Simulation summary

compound  system  theory  remark  optical permittivity perpendicular to c  optical permittivity along c
wurtzite-structure AlN containing 12.5 at.% gallium and 12.5 at.% gadolinium relative to total cations  cell and ions relaxed to zero stress, single Al36Ga6Gd6N48 SQS cell  DFT (PBEsol)  the same calculation in r2SCAN+rVV10 missed its lab check  5.29  5.44
wurtzite-structure AlN containing 8.33 at.% magnesium and 8.33 at.% tin relative to total cations  cell and ions relaxed to zero stress, single Al40Mg4Sn4N48 SQS cell  DFT (PBEsol)  the same calculation in r2SCAN+rVV10 missed its lab check  4.84  5.14
wurtzite-structure AlN containing 8.33 at.% beryllium and 8.33 at.% titanium relative to total cations  cell and ions relaxed to zero stress, single Al40Be4Ti4N48 SQS cell  r2SCAN+rVV10  this method missed its lab check  4.61  4.97
GaN (wurtzite), Zr content 6.25% of cation sites, compensating cation vacancies 2.08% of cation sites  cell and ions relaxed to zero stress, single Ga44Zr3N48 SQS cell  r2SCAN+rVV10  this method missed its lab check  5.57  5.73
wurtzite-structure AlN containing 16.7 at.% magnesium and 16.7 at.% silicon relative to total cations  (0001) film, ε_xx = ε_yy = 0%, single SQS cell (Al32Mg8Si8N48)  DFT (PBEsol)  the same calculation in r2SCAN+rVV10 missed its lab check  4.60  4.83
B-substituted wurtzite GaN (4.17% cation-site substitution)  (0001) film, ε_xx = ε_yy = 0%, single SQS cell (Ga46B2N48)  r2SCAN+rVV10  this method missed its lab check  5.38  5.55
wurtzite-structure GaN containing 12.5 at.% zinc and 12.5 at.% tin relative to total cations  cell and ions relaxed to zero stress, single Ga36Zn6Sn6N48 SQS cell  r2SCAN+rVV10  this method missed its lab check  6.01  6.26
wurtzite GaN with Zn on 8.33% of the cation sites and Hf on 8.33% of the cation sites  stress-free, one quasi-random Ga40Zn4Hf4N48 cell  DFT (PBEsol)  the same calculation in r2SCAN+rVV10 missed its lab check  6.18  6.45
La-substituted wurtzite AlN (8.33% cation-site substitution)  (0001) film, ε_xx = ε_yy = -2%, single SQS cell (Al44La4N48)  r2SCAN+rVV10  this method missed its lab check  4.65  4.85
wurtzite-structure Al0.67Sc0.33N containing 2.08 at.% zinc and 2.08 at.% titanium relative to total cations  cell and ions relaxed to zero stress, single Al30Sc16TiZnN48 SQS cell  HSE06 hybrid DFT  the same calculation in r2SCAN+rVV10 missed its lab check  4.83  5.09
wurtzite GaN with Lu on 16.7% of the cation sites  (0001) film at +2% biaxial strain, one quasi-random Ga40Lu8N48 cell  r2SCAN meta-GGA  the same calculation in r2SCAN+rVV10 missed its lab check  5.76  5.81
wurtzite Al0.75Sc0.25N with Ca on 2.08% of the cation sites and Si on 2.08% of the cation sites  stress-free, one quasi-random Al34Sc12SiCaN48 cell  HSE06 hybrid DFT  the same calculation in r2SCAN+rVV10 missed its lab check  4.62  4.81
ZnO (wurtzite), Hf content 2.08% of cation sites, compensating cation vacancies 2.08% of cation sites  cell and ions relaxed to zero stress, single Zn46HfO48 SQS cell  r2SCAN+rVV10  this method missed its lab check  4.32  4.37
wurtzite GaN with compensating vacancies on 4.17% of the cation sites and compensating vacancies on 4.17% of the N sites  stress-free, Ga46N46 cell  r2SCAN+rVV10  this method missed its lab check  5.60  5.62
wurtzite-structure AlN containing 4.17 at.% lithium and 8.33 at.% silicon relative to total cations  cell and ions relaxed to zero stress, single Al42Si4Li2N48 SQS cell  DFT-LDA  the same calculation in r2SCAN+rVV10 missed its lab check  4.48  4.69
Al-substituted wurtzite Ga0.75Sc0.25N (8.33% cation-site substitution)  cell and ions relaxed to zero stress, single Ga32Sc12Al4N48 SQS cell  DFT-LDA  the same calculation in r2SCAN+rVV10 missed its lab check  5.93  6.12
wurtzite-structure AlN containing 4.17 at.% boron and 4.17 at.% lutetium relative to total cations  cell and ions relaxed to zero stress, single Al44B2Lu2N48 SQS cell  DFT (PBEsol)  the same calculation in r2SCAN+rVV10 missed its lab check  4.73  4.93
In-substituted wurtzite Al0.67Sc0.33N (4.17% cation-site substitution)  cell and ions relaxed to zero stress, single Al30Sc16In2N48 SQS cell  DFT-LDA  the same calculation in r2SCAN+rVV10 missed its lab check  5.45  5.76
wurtzite Al0.67Sc0.33N with Zn on 8.33% of the cation sites and Ti on 8.33% of the cation sites  stress-free, one quasi-random Al24Sc16Ti4Zn4N48 cell  HSE06 hybrid DFT  the same calculation in r2SCAN+rVV10 missed its lab check  5.13  5.46
wurtzite Al0.67Sc0.33N with Be on 8.33% of the cation sites and O on 8.33% of the anion sites  cell and ions relaxed to zero stress, single Al28Sc16Be4N44O4 SQS cell  HSE06 hybrid DFT  the same calculation in r2SCAN+rVV10 missed its lab check  4.60  4.85
wurtzite Al0.75Sc0.25N with Y on 16.7% of the cation sites  (0001) film at -1% biaxial strain, one quasi-random Al28Sc12Y8N48 cell  r2SCAN meta-GGA  the same calculation in r2SCAN+rVV10 missed its lab check  5.21  5.38
wurtzite-structure AlN containing 8.33 at.% magnesium and 8.33 at.% hafnium relative to total cations  (0001) film, ε_xx = ε_yy = -3%, single SQS cell (Al40Mg4Hf4N48)  r2SCAN meta-GGA  the same calculation in r2SCAN+rVV10 missed its lab check  4.44  4.72
wurtzite-structure GaN containing 2.08 at.% lithium and 4.17 at.% silicon relative to total cations  cell and ions relaxed to zero stress, single Ga45Si2LiN48 SQS cell  r2SCAN+rVV10  this method missed its lab check  5.32  5.48
wurtzite-structure AlN containing 16.7 at.% zinc and 16.7 at.% silicon relative to total cations  (0001) film, ε_xx = ε_yy = +3%, single SQS cell (Al32Zn8Si8N48)  r2SCAN+rVV10  this method missed its lab check  4.57  4.67
wurtzite-structure GaN containing 16.7 at.% magnesium and 16.7 at.% zirconium relative to total cations  cell and ions relaxed to zero stress, single Ga32Mg8Zr8N48 SQS cell  HSE06 hybrid DFT  the same calculation in r2SCAN+rVV10 missed its lab check  5.37  5.52
Gd-substituted wurtzite Ga0.75Sc0.25N (8.33% cation-site substitution)  cell and ions relaxed to zero stress, single Ga32Sc12Gd4N48 SQS cell  r2SCAN+rVV10  this method missed its lab check  5.90  6.02
wurtzite AlN with Mg on 8.33% of the cation sites and Zr on 8.33% of the cation sites  stress-free, one quasi-random Al40Mg4Zr4N48 cell  DFT (PBEsol)  the same calculation in r2SCAN+rVV10 missed its lab check  4.98  5.28
wurtzite-structure GaN containing 4.17 at.% beryllium and 4.17 at.% tin relative to total cations  cell and ions relaxed to zero stress, single Ga44Be2Sn2N48 SQS cell  DFT-LDA  the same calculation in r2SCAN+rVV10 missed its lab check  5.74  5.93
wurtzite-structure Al0.75Sc0.25N containing 8.33 at.% zinc and 8.33 at.% titanium relative to total cations  cell and ions relaxed to zero stress, single Al28Sc12Ti4Zn4N48 SQS cell  DFT-LDA  the same calculation in r2SCAN+rVV10 missed its lab check  5.76  6.20
Y-substituted wurtzite Al0.67Sc0.33N (8.33% cation-site substitution)  (0001) film, ε_xx = ε_yy = -3%, single SQS cell (Al28Sc16Y4N48)  DFT-LDA  the same calculation in r2SCAN+rVV10 missed its lab check  5.66  5.82
Lu-substituted wurtzite GaN (33.3% cation-site substitution)  (0001) film, ε_xx = ε_yy = -3%, single SQS cell (Ga32Lu16N48)  r2SCAN+rVV10  this method missed its lab check  5.77  5.93
layer-ordered wurtzite AlN with Sc on 33.3% of cation sites, all in every second (0001) cation layer  fully relaxed Al32Sc16N48 supercell  DFT (PBEsol)  the same calculation in r2SCAN+rVV10 missed its lab check  5.48  5.60